tetragonal Fe₂Pd₃Si (P4/mmm) by r2SCAN => largest site-resolved magnetic moment 3.28 Bohr magnetons, saturation magnetisation μ_0M_s 0.95 T, magnitude of the spin polarization at the Fermi level 61 %, E(lowest non-FM order) − E(FM) 5 meV per magnetic atom